First-principles data

Compound  System  Theory  Remark  Shortest Ga–O bond [Å]  Largest bond length d(Ga–O) [Å]
amorphous InGaZnO4 with a surface OH density of 6.9 nm⁻²  surface Ga atom (bonded to 4 O; 2.0 Å below the surface's top heavy atom; one of 2 alike)  r²SCAN+rVV10  one small patch, and a learned potential made the glass; the surface is metastable, as it has a lower form  1.82  1.85